First-principles data

1. H in-diffusion at Si-terminated IrSi(011), axes b < a < c, the most weakly bound atom of an adsorbed layer of 10.2 H atoms/nm² (8 per cell), with the others left on the surface, from its most stable site on the surface to that up to 2.15 Å deep, no tunneling: rev-vdW-DF2 + harmonic transition-state theory (remark: not checked against measurements) common logarithm of the first-order rate constant (s⁻¹) at 200 °C -1.8, common logarithm of the first-order rate constant (s⁻¹) at 300 °C 0.8, common logarithm of the first-order rate constant (s⁻¹) at 400 °C 2.6